Calculated properties

MnP-type NiSi [Pnma], (100) surface, 10.2 Å film by r2SCAN+rVV10 => surface energy σ 2.60 J/m^2
zinc sulfide (ZnS) [P4$_{2}$/mnm, tetragonal], (0 0 1) surface, 7.6 Å slab by PBE+D3(BJ) (remark: doubtful: it includes the strain energy of another functional's geometry) => surface energy σ 0.68 J/m^2
potassium yttrium tetrafluoride (KYF$_{4}$) [R-3m, rhombohedral], (11-20) surface, 10.1 Å slab by DFT (LDA) => surface energy σ 0.63 J/m^2
molybdenum (Mo), (1 1 0) surface, 6.7 Å slab by PET-OMAD-S (machine-learned potential) => surface energy σ 3.07 J/m^2; vs lab value: Mo (Im-3m): mean surface energy = 2.6 J/m²
iron platinum (FePt) [R-3m, rhombohedral], (11-20) surface, 6.7 Å slab by MEAM (force field) => surface energy σ 2.60 J/m^2
CdHgTe$_{2}$ [P3m1, trigonal], (11-20) surface, 6.9 Å slab by PBE+D3 => surface energy σ 0.27 J/m^2
GeSi$_{2}$C$_{2}$Sn [P3m1, trigonal], (11-20) surface, 3.5 Å slab by PET-MAD-S 1.6 (machine-learned potential) => surface energy σ 0.93 J/m^2
SiO2 [I-4], (110) surface, 6.3 Å film by DFT (LDA) (remark: doubtful: it includes the strain energy of another functional's geometry) => surface energy σ 1.81 J/m^2; vs lab value: SiO2 (amorphous): mean surface energy = 0.259 J/m² (296 K, surface in air, HF solution calorimetry)
hexagonal YPdAl, (10-10) surface, 18.6 Å slab by DFT-PBE => surface energy σ 1.37 J/m^2
B20 cobalt monogermanide, (0 0 1) surface, 6.9 Å slab by DFT-PBE (remark: doubtful) => surface energy σ 1.25 J/m^2
AgBiO2 [Pmc21], (110) surface, 10.6 Å film by DFT-PBE => surface energy σ 0.17 J/m^2
gamma-stannous fluoride, (0 0 1) surface, 12.4 Å slab by DFT-PBEsol => surface energy σ 0.12 J/m^2
Ti$_{6}$GaAl$_{5}$ [C2/m, monoclinic], (0 0 1) surface, 11.8 Å slab by DFT-PBEsol => surface energy σ 1.84 J/m^2
Sc$_{2}$AlN$_{3}$ [C2/m, monoclinic], (1 0 0) surface, 4.6 Å slab by DFT-PBE (remark: doubtful: it includes the strain energy of another functional's geometry) => surface energy σ 3.00 J/m^2
Rb$_{2}$LiRhCl$_{6}$ [P-3m1, trigonal], (10-10) surface, 6.0 Å slab by DFT-PBEsol => surface energy σ 0.12 J/m^2
KSb [P2$_{1}$/c, monoclinic], (0 1 0) surface, 10.6 Å slab by PET-OMat-S (machine-learned potential) => surface energy σ 0.24 J/m^2
hcp zinc, (0001) surface, 12.3 Å slab by PBE+D3(BJ) => surface energy σ 0.78 J/m^2; vs lab value: surface energy = 0.575 J/m² (hcp, single crystal, (0001) face, cleavage)
lithium gallate (LiGaO$_{2}$) [P4$_{1}$2$_{1}$2, tetragonal], (0 0 1) surface, 9.6 Å slab by DFT-PBEsol => surface energy σ 1.44 J/m^2
palladium tetrafluoride (PdF$_{4}$) [I4$_{1}$md, tetragonal], (1 0 0) surface, 13.2 Å slab by PET-OMAD-S (machine-learned potential) => surface energy σ 0.65 J/m^2
Ta$_{2}$V [Fmmm, orthorhombic], (0 0 1) surface, 6.6 Å slab by DFT-PBEsol => surface energy σ 2.56 J/m^2
Pt$_{2}$GeSi [P2$_{1}$/m, monoclinic], (0 1 0) surface, 5.5 Å slab by DFT-PBE => surface energy σ 1.22 J/m^2
CrFe4 [C2/m], (100) surface, 17.2 Å film by MEAM (force field) => surface energy σ 2.43 J/m^2
hcp silver [P6$_{3}$/mmc, hexagonal], (11-20) surface, 8.8 Å slab by rev-vdW-DF2 (remark: doubtful: it includes the strain energy of another functional's geometry) => surface energy σ 1.12 J/m^2; vs lab value: Ag (Fm-3m): mean surface energy = 1.14 J/m² (crystal-vapor)
bcc tantalum, (1 1 0) surface, 18.6 Å slab by DFT (r2SCAN) (remark: doubtful: it includes the strain energy of another functional's geometry) => surface energy σ 2.52 J/m^2; vs lab value: Ta (Im-3m): mean surface energy = 2.5 J/m² (at the melting point)